amorphous HfO2 with 6.7 OH per nm², tris(methylcyclopentadienyl)yttrium adsorbed on a full inhibitor layer of aniline (bound by aniline + OH* → C6H6N* + H2O; 4.2 per nm²), less one molecule per cell,, 1.19 nm² cell; transition-state theory on ωB97M-V//r2SCAN+rVV10 (remark: not checked against measurements; one patch of a glass that a learned potential made; with estimated vibrations); Arrhenius activation energy of molecular desorption (250 °C) 1.05 eV; log10 of the rate constant of molecular desorption in s⁻¹ (150 °C) 5.7; log10 of the rate constant of molecular desorption in s⁻¹ (250 °C) 8.1; log10 of the rate constant of molecular desorption in s⁻¹ (350 °C) 9.7